Computed values

PtP in R-3m, -4.5% (0001) biaxial strain
functional: DFT-r2SCAN
volume: 17.5 Å³ per atom

Ca8Zn6AlCd in Cmmm
functional: DFT-r2SCAN
density of states within about 0.4 eV of the Fermi level: 0.609 states/eV per atom

CoGeO3 in Cmcm, cell parameters taken from MnGeO3
functional: PBEsol+DMFT
calculated band gap: 3.19 eV

ScInGe in Cmcm
functional: WC
density of states within about 0.2 eV of the Fermi level: 0.415 states/eV per atom

SnNS3 in R-3
functional: vdW-DF3-opt1
remark: doubtful
density of states within about 0.2 eV of the Fermi level: 0.249 states/eV per atom

MnHfF6 in R-3
functional: vdW-DF-cx
magnetic moment: 0.62 μB per atom

Ti3AlC2 in P6_3/mmc
functional: TM
density of states within about 0.4 eV of the Fermi level: 0.315 states/eV per atom

Sn4GeSi3 in P3m1
functional: MACE-MPA-0 (machine-learned potential)
elastic constant C44: 26.17 GPa
Poisson's ratio (Hill average): 0.322
Vickers hardness (empirical estimate): 3.309 GPa
longitudinal speed of sound in a polycrystal: 4.207 km/s
transverse speed of sound in a polycrystal: 2.155 km/s
elastic Debye temperature: 237.3 K

In2Al2PSb3 in P-4m2
functional: N12
transverse speed of sound in a polycrystal: 2.459 km/s
elastic Debye temperature: 265.0 K

MnNi2Bi in P4/mmm
functional: DFT-r2SCAN
formation energy: 0.11 eV per atom

HfZrMoTiO8 in P222, +0.8% uniaxial strain along [010]
functional: mTASK
magnetic moment: 0.17 μB per atom

Si4H8N2S2 in C2/c
functional: DFT-HSE06
electron effective mass: 1.17 electron masses